At the r2SCAN meta-GGA level, the rutile TiO2(110) surface (P42/mnm, #136) (O termination above Ti2O2, from the bulk band edges) shows an E_vac − E_CBM of 5.32 eV. When TiO2 (rutile, P42/mnm) is measured, the electron affinity is 3.9 eV (approximate).

At the HSE06 hybrid DFT level, the Nb3 O24 P6 Zr1(10-14) surface (R3, #146) (O termination above 3 O, from the bulk band edges) shows an E_vac − E_CBM of 6.15 eV.

According to r2SCAN meta-GGA, the N_O–In_Hf complex in monoclinic HfO2 (P21/c, #14) has a binding energy of the complex (positive means attraction) for In_Hf^{0} + N_O^{+4} -> (In_Hf-N_O)^{+4} of 1.49 eV, a binding energy of the complex (positive means attraction) for In_Hf^{-1} + N_O^{+4} -> (In_Hf-N_O)^{+3} of 1.56 eV, a binding energy of the complex (positive means attraction) for In_Hf^{-1} + N_O^{+2} -> (In_Hf-N_O)^{+1} of 0.91 eV and a binding energy of the complex (positive means attraction) for In_Hf^{-1} + N_O^{-1} -> (In_Hf-N_O)^{-2} of -0.22 eV.

At the r2SCAN meta-GGA level, the (100) surface of CaTiN2 (Pmmn) (ending in CaTiN2 over CaTiN2, from the bulk band edges) shows an IP of 3.73 eV.

According to r2SCAN meta-GGA, the (11-1) face of magnesium gallium fluoride MgGa2F6 (C2/c, #15) (half a plane of Ga2F2 termination above Ga, from the bulk band edges) has an E_vac − E_CBM of 2.68 eV.

According to r2SCAN meta-GGA, the Mg–Pb antisite pair in La-Pr-Mg-Pb compound LaPrMgPb (F-43m, #216) (charge: 0) has an energy required to interchange two atoms on nearby lattice sites of -0.26 eV.

At the r2SCAN meta-GGA level, a random solid solution of YxHo1−xN (x = 0.754) (Fm-3m, #225) shows a mixing energy of 0.8 meV per atom, an interaction parameter of mixing Ω_mix of 0.009 eV per shared site, a ρ of 6.93 g cm⁻³ and an excess volume relative to Vegard's law of 0.0 %.

At the r2SCAN meta-GGA level, the (10-11) face of nickel silicide Ni31Si12 (P321, #150) (Ni termination above NiSi) shows an E_vac − EF of 4.66 eV.

At the HSE06 hybrid DFT level, Sb interstitial migration in aluminum arsenide AlAs (q = +1) shows an energy barrier for migration in three dimensions of 1.02 eV.

According to DD-RSH-CAM, the point defect Si_C in 15R-SiC (3a (0, 0, 0.05)) has a transition level ε(0/+1) measured from the VBM of 0.55 eV and a transition level ε(0/+1) measured down from the CBM of 2.53 eV.

According to r2SCAN with HSE06 band edges, the point defect Ca_i in calcium nickel oxide Ca4NiO6 (R-3c, #167) (remark: further charges may be stable) has a ZPL position for hole capture by a center of charge +1 of 1.87 eV, a lattice relaxation energy for hole capture by the +1 charge state of 0.72 eV, an average phonon energy for hole capture in charge state +1 of 55 meV, a Huang–Rhys factor S (lower bound, hole capture, q = +1) of 13.2, a classical barrier ΔEb for non-radiative hole capture in the +1 charge state of 0.46 eV and an emission peak energy for radiative hole capture in charge state +1 of 1.15 eV.

According to r2SCAN meta-GGA, the (001) face of copper magnesium tin sulfide Cu2MgSnS4 (I-42m, #121) (half a plane of Cu termination above 2 S) has a surface energy σ of 0.36 J/m2.

According to r2SCAN meta-GGA, the (001) surface of MnZr2Se4 (C2/m) (ending in Se over Zr) has a sphere-integrated magnetic moment of the topmost manganese atoms of 4.19 Bohr magnetons.

According to HSE06 hybrid DFT, the (010) face of cobalt niobium oxide CoNbO4 (C2/m, #12) (CoNbO4 termination above CoNbO4, from the bulk band edges) has an IP of 7.57 eV.

At the r2SCAN meta-GGA level, the (101) face of cesium copper selenide CsCu5Se3 (Pmma, #51) (Cu termination above Se) shows a position of filled surface states above the valence band edge of 0.33 eV and a scalar surface stress ½ Tr f (positive if tensile) of 0.3 N/m.

According to r2SCAN+rVV10, matlockite-type CaIF (P4/nmm, #129) has an E_form of -3.09 eV per atom.

At the r2SCAN meta-GGA level, the N_i–O_N complex in gallium nitride GaN (remark: the host may rearrange around O_N–N_i(+1)) shows a binding energy of the complex (positive means attraction) for O_N^{+1} + N_i^{0} -> (O_N-N_i)^{+1} of 0.19 eV.

According to r2SCAN+rVV10 with HSE06 band edges, the point defect O_Br in Br4 O1 W1 (I4, #79) has a ZPL position for hole capture by a center of charge -1 of 0.99 eV, a lattice relaxation energy for hole capture by the -1 charge state of 0.33 eV, an average phonon energy for hole capture in charge state -1 of 23 meV, a Huang–Rhys factor S (lower bound, hole capture, q = -1) of 14.5, a classical barrier ΔEb for non-radiative hole capture in the -1 charge state of 0.33 eV and an emission peak energy for radiative hole capture in charge state -1 of 0.66 eV.

At the r2SCAN with HSE06 band edges level, the point defect V_O in ordered Ga0.25Al1.75O3 (R-3, #148) (Wyck. 18f, x/a = 0.0, y/b = 0.16, z/c = 0.25) (remark: further charges may be stable) shows a transition level ε(−2/−1) measured from the VBM of 7.28 eV and a transition level ε(−2/−1) measured down from the CBM of 0.13 eV.

At the r2SCAN+rVV10 level, the (0001) face of platinum sulfide PtS2 (R-3m, #166) (S termination above Pt) shows a surface relaxation Δz of the outer S atoms (relative to the slab center, outward positive) of 0.00 angstrom.

At the r2SCAN+rVV10 with HSE06 band edges level, F on Te's site in defect chalcopyrite CdAl2Te4 (I-4) shows a transition level ε(−1/+1) measured from the VBM of 1.43 eV and a transition level ε(−1/+1) measured down from the CBM of 1.14 eV.

At the r2SCAN meta-GGA level, the (010) surface of Ga3Al (Cmmm) (ending in half a plane of Ga over GaAl) shows an average surface energy of the two slab faces of 0.58 J/m2 and a mean surface stress (fxx + fyy)/2 (tension positive) of 1.9 N/m.

According to HSE06 hybrid DFT, interstitial H in Ba2ZnBi2 (Ibam) (remark: further charges may be stable) has a transition level ε(−1/+1) measured from the VBM of 0.07 eV and a transition level ε(−1/+1) measured down from the CBM of 0.48 eV.

According to r2SCAN meta-GGA, the tantalum vanadium carbide Ta2VC2 (C2/m, #12) has an E_form of -0.65 eV per atom.